Calculated properties

According to SevenNet-l3i5 (machine-learned potential), TiCoIrAl [Pmmm] (+2% (010) biaxial strain, out-of-plane dimension fixed) has an energy relative to the unstrained structure of 14.57 meV/atom and an average in-plane stress (σxx + σyy)/2 (tensile > 0) of 8.210 GPa. According to GFN1-xTB (tight binding), zinc-blende GaN [F-43m] ([111] axis strained by +1.5%, remaining dimensions unchanged) has an energy relative to the unstrained structure of 1.690 meV/atom and an axial stress under uniaxial loading (tensile positive) of 2.754 GPa. According to DFT (PBEsol), ordered Hf0.5Zr0.5O2 [Pc] (-2.4% (001) biaxial strain, out-of-plane dimension fixed) has an energy relative to the unstrained structure of 20.23 meV/atom and an average in-plane stress (σxx + σyy)/2 (tensile > 0) of -12.28 GPa. According to MACE-MPA-0 (machine-learned potential), Ta5V3N8 [Fmm2] ([001]–[100] shear strain: +3.38%) has an energy relative to the unstrained structure of 2.959 meV/atom and a shear stress of 2.776 GPa. At the MACE-MPA-0 (machine-learned potential) level, TaNb2VC2 [Cm] (uniaxial strain ∥ [100]: +1.2%) shows an energy relative to the unstrained structure of 0.904 meV/atom and an axial stress under uniaxial loading (tensile positive) of 1.923 GPa. According to PET-OMAD-S (machine-learned potential), TaNb4CN4 [P3m1] ([11-20]–[0001] shear strain: +6.75%) has an energy relative to the unstrained structure of 26.56 meV/atom and a shear stress of 12.30 GPa. At the MACE-MPA-0+D3(BJ) (machine-learned potential) level, thortveitite-type In2Ge2O7 [C2/m] (+2.4% uniaxial strain along [001], other dimensions held) shows an energy relative to the unstrained structure of 4.558 meV/atom and an axial stress under uniaxial loading (tensile positive) of 4.539 GPa. At the DFT (PBEsol) level, monoclinic RbTaO3 [C2/m] ([010] axis strained by +3.6%, remaining dimensions unchanged) shows an energy relative to the unstrained structure of 9.797 meV/atom and an axial stress under uniaxial loading (tensile positive) of 5.411 GPa. According to GFN1-xTB (tight binding), Sn2Si2CGe3 [Amm2] (uniaxial strain ∥ [010]: +1%) has an energy relative to the unstrained structure of 0.069 meV/atom and an axial stress under uniaxial loading (tensile positive) of 0.507 GPa. According to EAM (force field), L12 PdAu3 [Pm-3m] (-1.5% uniaxial strain along [001]) has an energy relative to the unstrained structure of 0.608 meV/atom and an axial stress under uniaxial loading (tensile positive) of -0.778 GPa. According to GFN1-xTB (tight binding), SnSi3Ge4 [Amm2] (+1.2% shear strain between [100] and [001]) has an energy relative to the unstrained structure of 0.384 meV/atom and a shear stress of 0.424 GPa. According to DFT (PBE), ordered SrHf0.5Zr0.5O3 [P4/mbm] ((001) biaxial strain, ε = -2.4%) has an energy relative to the unstrained structure of 15.50 meV/atom and an average in-plane stress (σxx + σyy)/2 (tensile > 0) of -7.354 GPa.